First-principles data

At the HSE06-D3//r2SCAN+rVV10 level, SiHMe3 adsorbed on bare GaAs(110) (coverage 0.74 per nm², intact) (remark: the same calculation in r2SCAN+rVV10 missed its lab check) shows an adsorption energy, negative when adsorption is favourable of -0.84 eV.
According to harmonic transition-state theory on RPBE//rev-vdW-DF2, the elementary step H2O2* + iPr-amd* → OOH* + HiPr-amd* over Co(0001) (HiPr-amd: N,N'-diisopropylacetamidine, iPr-amd: N,N'-diisopropylacetamidinate) (remark: the path may rise further; only an estimate, as no saddle converged; a reactant or product has no intact minimum; further bonds break past the saddle) has a common logarithm of the rate constant of the forward reaction in s⁻¹ per site, at 200 °C and unit coverages of 2.6, a common logarithm of the rate constant of the forward reaction in s⁻¹ per site, at 300 °C and unit coverages of 4.0 and a common logarithm of the rate constant of the forward reaction in s⁻¹ per site, at 400 °C and unit coverages of 5.0.